Calculated properties

r²SCAN predicts that Ag at the Σ9 (114)[1-10] symmetric tilt grain boundary in bcc Mo (one solute atom per 0.84 nm²) (remark: not checked against measurements) has a ΔE_seg,FS from substitutional bulk Mo, solute in as-cleaved position, negative if bound of -2.28 eV.